Calculated properties

m-HfO2, point defect Hf(i), net spin 1 μB at charge +1 and 0 μB at charge 0, in a metastable form at charge 0 by DD-r2SCAN (remark: such values missed their lab check) -> relaxation energy in charge state +1, from the equilibrium geometry of charge state 0 0.80 eV, electron–phonon coupling strength (Huang–Rhys factor) in charge state +1, from the geometry of charge state 0 23, effective phonon frequency ħΩ for charge state +1 in the +1/0 configuration coordinate diagram 27 meV, relaxation energy in charge state 0, from the equilibrium geometry of charge state +1 0.67 eV, electron–phonon coupling strength (Huang–Rhys factor) in charge state 0, from the geometry of charge state +1 19, effective phonon frequency ħΩ for charge state 0 in the +1/0 configuration coordinate diagram 24 meV
H–Si(100)(2×1) with one Si–H bond per dimer atom, C atom (in C6H10; bonded to 3 H and C; one of 2 alike) of reacted 3-hexyne (inserted into a surface Si-Si bond), coverage 0.85 per nm² by HSE06 ΔSCF on r2SCAN+rVV10 geometries (remark: not checked against measurements; other products may be lower) -> core-level C 1s binding-energy shift (relative to C bonded to 3 H and C in gaseous hexyne) -1.08 eV
bare anatase TiO2 (001) slab, etch step CH3F(g) → CH3 (on 1 O) + F (on 1 Ti) (CH3F breaking its C-F bond), 1.28 nm² cell by ωB97M-V//r2SCAN+rVV10 (remark: not checked against measurements; a higher saddle may lie on the way; the saddle covers only a later part of the step; the saddle covers only part of the step) -> activation barrier in the reverse direction 3.17 eV
CoSi (P213), free-standing (100) slab, 1.1 nm thick,, 20 atomic layers, both faces Co/Si-terminated and cut 0.87 Å above the next Co/Si layer, with 5.2 F atoms/nm² adsorbed in an ordered layer on the top face by r2SCAN (remark: magnetic here, unlike the bulk, perhaps spuriously) -> vertical distance of fluorine above the slab's uppermost atom 1.59 Å, minimum distance between adsorbed F and its nearest Si neighbor 1.63 Å
dissociation of adsorbed CH2NCH into adsorbed CH2NC and H on the Ni/Si-terminated NiSi(111) surface by r2SCAN+rVV10//rev-vdW-DF2 (remark: not checked against measurements) -> reaction energy with each species adsorbed separately 0.02 eV
COOH(ads) on Ir(211) by rev-vdW-DF2 (remark: this method missed its lab check) -> E_f [H2O(g)/CH4(g)/H2(g) reference] 0.61 eV
fluorinated α-Al2O3(0001) with 15.3 F/nm², ligand transfer F* + Si(CH3)4 → CH3* + SiF(CH3)3, which hands CH3 to a top Al atom (originally bonded to 3 O and 3 F), 1.37 nm² cell by rev-vdW-DF2//r2SCAN+rVV10 (remark: r2SCAN+rVV10 missed its lab check on barriers; a surface atom is also pulled from its site) -> energy barrier from the adsorbed state 3.10 eV, relative energy of the transition state, with the separated reactants as zero 2.86 eV, reverse barrier from the adsorbed products 1.31 eV, effective activation energy Ea,eff (largest uphill climb from any state to a later one, desorption included) 3.10 eV
Cu (Fm-3m), O-O pair (interstitial O), 108-site supercell by RPBE on rescaled r2SCAN geometries (remark: not checked against measurements) -> Eb of the most stable configuration found (Eb > 0 for attraction) 0.274 eV
wurtzite GaN with Y on 8.33% of the cation sites, (0001) film at -3% biaxial strain, one quasi-random Ga44Y4N48 cell by PBEsol (remark: the same calculation in r2SCAN+rVV10 missed its lab check) -> εxx^∞ (x ⊥ c) 5.89, ε∞ (E ∥ c) 6.28
CH3O_ads → HCHO_ads + H_ads on silicon-terminated CoSi2(111) by harmonic transition-state theory on RPBE//rev-vdW-DF2 -> log10 k_fwd (s⁻¹) at 200 °C -0.3, log10 k_fwd (s⁻¹) at 300 °C 1.8, log10 k_fwd (s⁻¹) at 400 °C 3.2, log10 of the backward rate constant in site⁻¹ s⁻¹ at 300 °C and unit coverages 8.0
non-crystalline In–Ga–Zn oxide with [In]:[Ga]:[Zn] = 2:1:2, O atom (bonded to 1 Ga and 3 Zn; 3.45 Å from the defect) at interstitial H (charge -1; as a hydroxyl; nearest metals Ga at 2.4 Å, Zn at 2.4 Å, Zn at 2.6 Å, Zn at 2.7 Å and Zn at 2.9 Å) by r2SCAN (remark: not checked against measurements; a learned potential made the glass; metals trap two of the electrons, and in HSE06 such forms are almost never as stable as charge +1; includes a lasting rearrangement of the glass; without the cell's charged background, about 0.2 eV higher per unit of positive charge; with the core hole its sign may differ) -> O 1s XPS binding energy shift (initial-state approximation) referenced to the mean of all O sites in the defect-free film 0.25 eV, O 1s binding energy shift in the initial-state approximation, relative to the same atom without the defect 0.08 eV
amorphous SiO2 with 4.1 OH/nm², reaction [C8H11O2Si]* + Mo(CO)6 → [C8H11O2Si]Mo(CO)5* + CO at a full inhibitor layer of trimethoxy(phenyl)silane (bound by SiPh(OMe)3 + H* → SiC8H11O2* + CH4O; 2.1 per nm²), less one molecule per cell,, 1.45 nm² cell by r2SCAN+rVV10 (remark: not checked against measurements; one patch of a glass that a learned potential made; the reference layer relaxed to a lower form; the slab has a lower form) -> transition-state level, with the zero of energy at the separated reactants 0.91 eV, reaction barrier from the adsorbed state 1.64 eV, E(adsorbed products) − E(separated reactants) 0.41 eV, ΔE, separated reactants → separated products 0.59 eV